| Compound | Space group | Functional | V/N [Å³ per atom] |
|---|---|---|---|
| BeCd₂ZnTe₄ | #160 | BEEF-vdW | 32 |